First-principles data

Within optPBE-vdW, LaPd$_2$Al$_2$ (space group P4/nmm) (+1.5% biaxial strain in the (001) plane, other dimensions held) is found to have a DOS within ~0.2 eV of E$_F$ of 0.714 states/eV per atom, an energy difference ΔE with respect to the unstrained lattice of 5.072 meV per atom and a mean in-plane stress (negative in compression) of 2.666 GPa.